Compound & Symmetry & Method & CIE 1976 lightness & Redness (a*) & CIE b* & C*ab \\
\hline
Ca₂AgZn₃ & Fmmm, no. 69 & r2SCAN & 86 & 1 & -4 & 4 \\
Bi₃InTe₄ & I4/mmm, no. 139 & r²SCAN+rVV10 & 87 & 0.00 & -3 & 3 \\